OH-terminated amorphous InGaZnO₄ (6.9 OH nm⁻²), band of the O-H stretch of OH bonded to Ga and In (one mode per cell) at the reacting site after the step O-H* + O-SiH2(NHtBu)* → (O)2SiH2* + tBuNH2 (earlier: SiH2(NHtBu)2 binds at O-H and loses NHtBu as tBuNH2), computational cell 1.2 nm² in area
functional: rev-vdW-DF2
remark: such values missed their lab check in r2SCAN+rVV10; one small patch, and a learned potential made the glass; the product may have lower forms
harmonic wavenumber: 3635 cm-1

clean Si0.5Ge0.5(001)-2×1, band of the scissor of SiH2 bonded to C and Si (one mode per cell) at the reacting site after the step SiH3CH3(g) → SiH2CH3* + H* (at the two atoms of one dimer (bare Si and bare Si)), 2.5 nm² cell
functional: rev-vdW-DF2
remark: the product may have lower forms
harmonic wavenumber: 901 cm-1